{"compound": "α-Al2O3", "system": "V(O)-Y(Al) associate, spin state with total moment 0 μB for defect charge 0 and 1 μB for defect charge -1", "method": "r2SCAN meta-GGA", "remark": "such barriers missed their lab check, and real ones can be far lower", "classical capture barrier from the configuration-coordinate curves (electron capture at charge 0) [eV]": 0.01, "Marcus capture barrier (electron capture at charge 0) [eV]": 0.01}
{"compound": "amorphous Ga-Zn oxide (Ga:Zn = 1:2)", "system": "O atom (bonded to 1 Ga and 3 Zn; 3.10 Å from the defect) at an O vacancy holding one H (charge +1; as H on metal; the missing O was bonded to 1 Ga and 3 Zn; nearest metals Ga at 1.9 Å, Zn at 2.0 Å, Zn at 2.5 Å, Zn at 2.6 Å and Zn at 3.5 Å)", "method": "LAK on r²SCAN geometries", "remark": "such values missed their lab check; a learned potential made the glass", "quadrupole coupling C_Q of ¹⁷O [MHz]": -2.74}
{"compound": "a-In-Ga-O (cation ratio In:Ga = 1:5)", "system": "O atom (bonded to 3 Ga; 3.32 Å from the defect) at interstitial H (charge -1; as H on metal; nearest metals Ga at 1.6 Å, In at 2.3 Å, Ga at 3.0 Å, In at 3.1 Å and Ga at 3.2 Å)", "method": "r2SCAN meta-GGA", "remark": "not checked against measurements; a learned potential made the glass; usually not the lowest form at this charge; without the cell's charged background, about 0.2 eV higher per unit of positive charge; with the core hole its sign may differ", "initial-state O 1s binding-energy shift (relative to its element's mean in the defect-free film) [eV]": 0.01, "initial-state O 1s binding-energy shift (relative to the same atom without the defect) [eV]": 0.01}
{"compound": "Hf(NH3)Br2 adsorbed on Hf/N-terminated HfN(100)", "method": "RPBE//rev-vdW-DF2", "remark": "the same calculation in rev-vdW-DF2 missed its lab check", "formation energy (against Hf(s), HBr(g), NH3(g) and H2(g)) [eV]": -4.00}
{"compound": "bare θ-TaN(0001), ending in Ta", "system": "Cl atom (bonded to 3 Ta of the surface; one of 3 alike) of reacted MoCl5 (split into Cl2Mo (on Ta) and 3 × Cl (on Ta)), surface coverage 1.12 nm⁻²", "method": "PBEsol ΔSCF on r²SCAN+rVV10 geometries", "remark": "its lab check passed, but had no case like this; the surface is metastable, as it has a lower form; other products may be lower", "core-level Cl 2p3/2 binding energy (from the Fermi level, calibrated to one measured line) [eV]": 200.24}
{"compound": "O-modified TiN(100) (N → 2 O, 8.4 per nm²), initially bare", "system": "recoil ejection of TiO from the surface, kick away from the surface along its normal, on TiO as a whole incl. bridging ligands, 1 Ti-N, 3 Ti-O and 2 O-Ti anchoring bonds, Ti 2.55 Å below the topmost atom, 0.71 nm² cell, 0 K", "method": "RPBE on r²SCAN geometries", "remark": "not checked against measurements", "frozen-atom removal energy (to take neutral TiO far away with every atom frozen) [eV]": 10.07}
{"compound": "Si(100)-(2×1) with two Cl atoms per dimer, one at each end", "system": "O atom (in C4H12O4Ti; bonded to C and Ti, and to Si of the surface) of reacted Ti(OMe)4 (turned into C4H12ClO4Ti (with Cl from the slab, on Si)), surface coverage 0.85 nm⁻²", "method": "r²SCAN on r²SCAN+rVV10 geometries", "remark": "other products may be lower", "Bader charge of O (ground state) [e]": -1.39, "Bader charge of O (with the core hole, counting its charge) [e]": -0.83, "adsorbate's gain of Bader electrons with the core hole (which overstates the charge transfer)": 0.20}
{"compound": "oxidative attack of H2O2 on the Si–Si bond of SiH(SiH3)2–SiH3 (a cluster representing silicon) in water", "system": "with 4 extra water molecules treated explicitly, 1 mol L⁻¹ etchant, oxidation via a multistep mechanism", "method": "LC-ωPBE-D3(BJ)/SMD//B3LYP-D4", "remark": "this method missed its lab check", "Gibbs energy barrier at 25 °C (largest rise from the reactants or any minimum reached first) [kJ/mol]": 157.3, "log10 of the Eyring rate per bond in s⁻¹ (25 °C, 1 mol/L of etchant)": -14.8}